1. Ta3Nb4 [I4/mmm], -2.4% biaxial strain in the (001) plane: PET-OMAD-S (machine-learned potential) (remark: without LO-TO splitting) highest-frequency Γ mode without LO–TO splitting 208 cm^-1
2. MgLuNO [#26], in the MgLaNO lattice: MACE-MPA-0 (machine-learned potential) (remark: without LO-TO splitting) highest-frequency Γ mode without LO–TO splitting 487 cm^-1
3. VMg3Se4 [P-43m]: DFT (r2SCAN) (remark: doubtful: the run may have ended in a false, metastable or unconverged electronic or spin state; without LO-TO splitting) highest-frequency Γ mode without LO–TO splitting 370 cm^-1
4. L21 TiCu<sub>2</sub>Al, +3% [110] uniaxial strain: vdW-DF2 (remark: without LO-TO splitting) highest-frequency Γ mode without LO–TO splitting 259 cm^-1
5. H<sub>2</sub>HgF<sub>4</sub> [#12], P = 3 GPa: rVV10 (remark: doubtful: two programs disagree under rVV10; without LO-TO splitting) highest-frequency Γ mode without LO–TO splitting 2357 cm^-1
6. ScRhNiZn [#216]: hybrid DFT (HSE06) (remark: without LO-TO splitting) highest-frequency Γ mode without LO–TO splitting 254 cm^-1
7. WC-type ruthenium monoboride, biaxially strained by +2% in the (10-10) plane, cell otherwise fixed: SG4 (remark: without LO-TO splitting) highest-frequency Γ mode without LO–TO splitting 521 cm^-1
8. Sc<sub>2</sub>S<sub>3</sub> (scandium(III) sulfide) [#12]: GAM (remark: without LO-TO splitting) highest-frequency Γ mode without LO–TO splitting 353 cm^-1
9. Sc2Hf2O5Se2 [I4/mmm]: DFT (PBEsol) (remark: without LO-TO splitting) highest-frequency Γ mode without LO–TO splitting 844 cm^-1
10. Na2MgHgF6 [R3], +0.5% uniaxial strain along [1-100]: DFT (r2SCAN) (remark: without LO-TO splitting) highest-frequency Γ mode without LO–TO splitting 459 cm^-1
11. CsKH<sub>2</sub>Br<sub>4</sub> [#97]: hybrid DFT (HSE06) (remark: doubtful: two programs disagree under PBEsol; without LO-TO splitting) highest-frequency Γ mode without LO–TO splitting 784 cm^-1
12. ZrTiNb<sub>4</sub>Mo<sub>6</sub> [#12]: DFT (r2SCAN) (remark: without LO-TO splitting) highest-frequency Γ mode without LO–TO splitting 252 cm^-1
13. CrB-type niobium monoboride, +4.5% shear deformation between [001] and [010]: hybrid DFT (HSE06) (remark: without LO-TO splitting) highest-frequency Γ mode without LO–TO splitting 652 cm^-1
14. Sr<sub>2</sub>Li<sub>2</sub>HfSe<sub>5</sub> [#12]: PET-MAD-S 1.6 (machine-learned potential) (remark: without LO-TO splitting) highest-frequency Γ mode without LO–TO splitting 409 cm^-1
15. PbSc<sub>2</sub>RuO<sub>6</sub> [#146], +1% (0001) biaxial strain: DFT (PBEsol) (remark: without LO-TO splitting) highest-frequency Γ mode without LO–TO splitting 610 cm^-1
16. Ga<sub>4</sub>NP<sub>2</sub>As [#121]: DFT (PBEsol) (remark: without LO-TO splitting) highest-frequency Γ mode without LO–TO splitting 540 cm^-1
17. HgF [I4/mmm], at 4 GPa: DFT-LDA (remark: doubtful: it relaxed to a cell whose proportions differ from the given one's by over 8%; without LO-TO splitting) highest-frequency Γ mode without LO–TO splitting 340 cm^-1
18. Sr2CN2F2 [P-3m1]: optPBE-vdW (remark: without LO-TO splitting) highest-frequency Γ mode without LO–TO splitting 2073 cm^-1
19. TaMo3 [Fm-3m]: hybrid DFT (HSE06) (remark: without LO-TO splitting) highest-frequency Γ mode without LO–TO splitting 245 cm^-1
20. LiScSn2O6 [R3]: rigid-ion Morse (force field) (remark: without LO-TO splitting) highest-frequency Γ mode without LO–TO splitting 793 cm^-1
21. ordered In<sub>0.5</sub>Al<sub>0.5</sub>S [#15], in the InAlSe<sub>2</sub> lattice: SG4 (remark: without LO-TO splitting) highest-frequency Γ mode without LO–TO splitting 460 cm^-1
22. LiYAl<sub>4</sub> [#164]: DFT (PBEsol) (remark: without LO-TO splitting) highest-frequency Γ mode without LO–TO splitting 399 cm^-1
23. L12 TiIr<sub>3</sub>: HSEsol (remark: without LO-TO splitting) highest-frequency Γ mode without LO–TO splitting 214 cm^-1
24. ordered Ga<sub>0.5</sub>Al<sub>0.5</sub>O [#166], -1.2% [1-100] uniaxial strain: DFT (PBEsol) (remark: without LO-TO splitting) highest-frequency Γ mode without LO–TO splitting 702 cm^-1
25. Li<sub>5</sub>AuO<sub>2</sub>Te [#123]: DFT (PBEsol) (remark: without LO-TO splitting) highest-frequency Γ mode without LO–TO splitting 626 cm^-1
26. In<sub>3</sub>Pb [#221]: DFT (PBEsol) (remark: without LO-TO splitting) highest-frequency Γ mode without LO–TO splitting 99 cm^-1
27. Hf2GaP [Cmcm]: DFT (PBEsol) (remark: without LO-TO splitting) highest-frequency Γ mode without LO–TO splitting 412 cm^-1
28. Au<sub>2</sub>InO<sub>4</sub> [#88], in the Cu<sub>2</sub>InO<sub>4</sub> lattice: DFT (r2SCAN) (remark: without LO-TO splitting) highest-frequency Γ mode without LO–TO splitting 678 cm^-1
29. MgBiO<sub>3</sub> [#148], -2% (10-10) biaxial strain: DFT (PBEsol) (remark: without LO-TO splitting) highest-frequency Γ mode without LO–TO splitting 584 cm^-1
30. ordered Nb<sub>0.5</sub>Ta<sub>0.5</sub>Al<sub>5</sub> [#149]: PET-OMat-S (machine-learned potential) (remark: without LO-TO splitting) highest-frequency Γ mode without LO–TO splitting 347 cm^-1
31. BaCaLa2Au [P4/mmm]: PET-OMAD-S (machine-learned potential) (remark: without LO-TO splitting) highest-frequency Γ mode without LO–TO splitting 187 cm^-1
32. Sn2Cd2SSe3 [R3m], on the lattice of Sn2Ge2SSe3: DFT (PBEsol) (remark: doubtful: it relaxed to a cell whose proportions differ from the given one's by over 8%; without LO-TO splitting) highest-frequency Γ mode without LO–TO splitting 209 cm^-1